r2SCAN run on CdSO4 (P6222) finished: enthalpy of formation = -1.5 eV/atom [measured: CdSO4 (Pmn21): formation enthalpy -933.4 kJ/mol, or -1.612 eV/atom (single crystal, 298 K)]
PBE run on KSnSb (P63mc) finished: enthalpy of formation = -0.3 eV/atom